Computed values

crystal, space group, system, functional, remark, result
Fe2AlSi, No. 123, "cobalt-for-iron substitution, substitution level 1/16", SOGGA, doubtful: it includes the strain energy of another functional's geometry, ΔE_sub -0.40 eV
CsRb2K2LiBi2, R-3m, -, AM05, doubtful: it includes the strain energy of another functional's geometry, "energy of mixing ΔE_mix (reference states: Rb3K2LiBi2 and Cs3K2LiBi2, both in space group R-3m) -2.577 meV atom⁻¹"